Simulation summary

Crystal	Symmetry	System	Theory	Remark	Result
4H-SiC	-	H–C defect pair (H_i–C_i), net spin 0 μB at charge +1 and 1 μB at charge 0	HISS + one-dimensional multiphonon theory with HSE06 coupling	other routes probably dominate; such values missed their lab check badly, and real capture can be far faster	direct MPE electron capture cross section at room temperature (initial charge +1) 2.2e-21 cm²
monoclinic HfO2	No. 14	vacancy–Y defect pair (VO–YHf), on the O site with 3 Hf neighbours at a mean 2.08 Å, net spin 1 μB at charge 0 and 0 μB at charge -1	DD-r2SCAN + one-dimensional multiphonon theory with HSE06 coupling	other routes probably dominate; depends on where the coupling is taken; such values missed their lab check badly, and real capture can be far faster	direct MPE electron capture cross section at room temperature (initial charge 0) 2.1e-17 cm²
rutile (TiO2)	-	substitutional Cr on the Ti site (CrTi), net spin 0 μB at charge +2 and 1 μB at charge +1	DD-r2SCAN + one-dimensional multiphonon theory with HSE06 coupling	a lower electronic state was found; depends on the cell's size; the host also self-traps holes; other routes probably dominate; such values missed their lab check badly, and real capture can be far faster	σ_p(T = 300 K) for direct multiphonon capture of a hole at a defect of charge +1 6.7e-19 cm²
wurtzite GaN	P63mc	Ca on Ga's site next to Si on Ga's site, net spin 1 μB at charge +1 and 0 μB at charge 0	DD-r2SCAN + one-dimensional multiphonon theory with HSE06 coupling	from an extrapolated curve; such values missed their lab check badly, and real capture can be far faster	σ_p(T = 300 K) for direct multiphonon capture of a hole at a defect of charge 0 2.8e-14 cm²
sapphire (Al2O3)	-	vacancy–Mg defect pair (VO–MgAl), net spin 0 μB at charge +1 and 1 μB at charge 0	r2SCAN + one-dimensional multiphonon theory with HSE06 coupling	from an extrapolated curve; other routes probably dominate; such values missed their lab check badly, and real capture can be far faster	direct MPE electron capture cross section at room temperature (initial charge +1) 5.1e-21 cm²